Calculated properties

Calculations on tetragonal Mg₂NbN₃ (#87) with r2SCAN, of the electrons alone, at long wavelengths yield a n of 2.143 and a birefringence of 0.057.
Calculations on tetragonal Mg₂CoO₄ (#91) with HSE06, on the structure from r2SCAN+U, of the electrons alone, at long wavelengths yield a n of 2.131 and a birefringence of 0.012.